crystal & symmetry & method & result \\
\hline
La5Ga2Al & I4/mcm & r2SCAN meta-GGA & average atomic basin volume of lanthanum from Bader analysis 28.9 Å^3; average atomic basin volume of gallium from Bader analysis 31.0 Å^3; average atomic basin volume of aluminum from Bader analysis 37.6 Å^3 \\
Y-In compound Y$_{2}$In & P6$_{3}$/mmc & r2SCAN meta-GGA & average atomic basin volume of yttrium from Bader analysis 20.7 Å^3; average atomic basin volume of indium from Bader analysis 43.8 Å^3 \\
Zr4Os2N & Fd-3m & r2SCAN meta-GGA & average atomic basin volume of zirconium from Bader analysis 13.6 Å^3; average atomic basin volume of osmium from Bader analysis 25.9 Å^3; average atomic basin volume of nitrogen from Bader analysis 12.5 Å^3 \\
La-Y-In compound LaY$_{2}$In$_{6}$ & P6/mmm & r2SCAN meta-GGA & average atomic basin volume of lanthanum from Bader analysis 24.5 Å^3; average atomic basin volume of yttrium from Bader analysis 19.1 Å^3; average atomic basin volume of indium from Bader analysis 28.8 Å^3 \\
SnSe$_{3}$ (tin selenide) & P2$_{1}$/m & r2SCAN+rVV10 & average atomic basin volume of tin from Bader analysis 22.0 Å^3; average atomic basin volume of selenium from Bader analysis 29.0 Å^3 \\
C12H14N2O3S3 & P-1 & r2SCAN+rVV10 & average atomic basin volume of carbon from Bader analysis 8.6 Å^3; average atomic basin volume of hydrogen from Bader analysis 6.3 Å^3; average atomic basin volume of oxygen from Bader analysis 17.3 Å^3; average atomic basin volume of nitrogen from Bader analysis 15.1 Å^3; average atomic basin volume of sulfur from Bader analysis 18.3 Å^3 \\
CrPSe$_{3}$ & Pnma & r2SCAN+rVV10 & average atomic basin volume of chromium from Bader analysis 10.5 Å^3; average atomic basin volume of phosphorus from Bader analysis 20.1 Å^3; average atomic basin volume of selenium from Bader analysis 27.0 Å^3 \\
Pd-Ag-Au compound PdAg$_{2}$Au$_{4}$ & Cmmm & r2SCAN meta-GGA & average atomic basin volume of palladium from Bader analysis 15.1 Å^3; average atomic basin volume of silver from Bader analysis 17.6 Å^3; average atomic basin volume of gold from Bader analysis 17.8 Å^3 \\